Calculated properties

With r²SCAN, we obtain for B on Ga's site next to interstitial N in wurtzite GaN (P63mc) (charge +1, Cs symmetry, local vibrational mode: the 6th highest of 8, in a phonon gap) a modal KE fraction (N neighbour, 1.60 Å from defect B) of 0.26, a modal KE fraction (N neighbour, 1.61 Å from defect B) of 0.24, a fractional contribution of the defect's boron atom to the kinetic energy of the mode of 0.15, a modal KE fraction (N neighbour, 1.65 Å from defect B) of 0.13 and a fractional contribution of the defect's nitrogen atom to the kinetic energy of the mode of 0.08.